First-principles data

According to GGA-PBEsol, Al3Ga2InP6 (space group Cm, no. 8) (+0.8% strain applied along the [001] axis) has a maximum distance from P to its first-shell neighbors of 2.532 angstrom and a mean transverse strain ε_trans of -0.264 %.

At the GGA-PBE level, Al3InP4 (space group Amm2) (+0.75% uniaxial strain along [100]) shows a maximum distance from P to its first-shell neighbors of 2.538 angstrom and a mean transverse strain ε_trans of -0.191 %.

At the GGA-PBE level, NbTaAsP (space group Imm2, no. 44) shows a maximum distance from P to its first-shell neighbors of 2.571 angstrom.

According to GGA-PBEsol, AlGa5P6 (space group Pm, no. 6) (biaxial ε∥ = +3%, (001) plane) has a maximum distance from P to its first-shell neighbors of 2.408 angstrom and a strain perpendicular to the (001) plane of -1.333 %.